Calculated properties

We ran r²SCAN on the MnP-type PtSi(010) / 4 atomic planes of hcp Ru(0001) / MnP-type PtSi(010) junction (listed from the bottom up, matched at 3:16:3 surface cells, strained by up to 3.1%, each crystal's close-packed rows turned from the last one's by 8° then 8°) (remark: this method missed its lab check; an idealized interface; a lower structure may exist) and found that its ideal work of adhesion between the ruthenium layer and the PtSi above it is 3.47 J/m².
We ran rev-vdW-DF2 on the SiH$_{2}$Cl adsorbate on the Ni/Si-terminated NiSi(111) facet and found that its total net Bader charge summed over the adsorbate atoms is -0.06 e, its Δφ on adsorption at 1.16 nm² per adsorbate is 0.08 eV and its highest harmonic vibrational frequency of the adsorbate is 2158 cm^-1.
We ran r2SCAN+rVV10 on polar orthorhombic (Pca21) ZrO2 with Cr on 18.8% of the cation sites and compensating vacancies on 4.69% of the O sites (stress-free, one quasi-random Zr26Cr6O61 cell) (remark: the polar phase is strongly distorted; linear only in small fields) and found that its direction-averaged clamped-strain static permittivity is 27.8, its long-axis (a) static dielectric constant, strain-clamped is 21.8, its ε$_{22}$(0), electronic plus ionic, at fixed strain is 25.2 and its ε$_{c}$ at fixed strain (static, polar axis) is 36.2.
When an adlayer of C6H6 on Si-terminated Mo3Si(110) (2.03 nm² cell) is calculated with rev-vdW-DF2, the Φ(θ = 2.0 nm⁻²) is 4.21 eV, the mean Bader charge per adsorbate at 2.0 per nm² is -0.01 e, the Φ(θ = 2.5 nm⁻²) is 4.14 eV, the mean Bader charge per adsorbate at 2.5 per nm² is -0.01 e, the Φ(θ = 3.0 nm⁻²) is 4.12 eV and the mean Bader charge per adsorbate at 3.0 per nm² is -0.02 e.
When a free pair of neutral yttrium and silver atoms (lowest electronic state found, classical scattering by the repulsive part of the potential, by centre-of-mass energy) is calculated with scalar-relativistic MP2 (remark: not checked against measurements; less sure, as one determinant describes the pair poorly), the transport cross section at 100 eV is 4.78 Å², the transport cross section at 300 eV is 3.09 Å², the transport cross section at 1000 eV is 1.78 Å² and the transport cross section at 3000 eV is 0.942 Å².
When the gas-phase ion-pair dissociation e⁻ + SrI$_{2}$ → SrI⁺ + I⁻ + e⁻ is calculated with PBE0-D3(BJ)//ωB97X-D3(BJ) (remark: not checked against measurements), the thermodynamic threshold energy at 0 K is 6.25 eV.
We ran r2SCAN+rVV10 on a polar o-phase (Pca21) ZrO$_{2}$ (001) film with 3 layers of metal ions and vacuum on both sides (polar axis c, with 1 × (F⁻ added on the positive face and O replaced by F on the negative face) per 27 Å² cell) (remark: not checked against measurements) and found that its interplanar spacing of cation planes 1 and 2, indexed from the surface the polarization points toward is 2.421 Å and its interplanar spacing of cation planes 2 and 3, indexed from the surface the polarization points toward is 2.491 Å.
We ran HSE06 on a defect pair of F in an interstitial position and a single vacancy in Si (silicon) (charge 0, spin 1/2, about Cs symmetry, nucleus: Si with 4 Si at 2.35 to 2.36 Å, 3.74 Å from the atom with the most spin, mean of 2 alike) and found that its net unpaired spin inside the atomic Voronoi polyhedron is 0.033 electrons, its integrated s spin density inside the atomic PAW sphere is 0.004 electrons, its PAW-sphere p spin population of the atom is 0.010 electrons and its d-orbital spin population in the atom's PAW sphere is 0.002 electrons.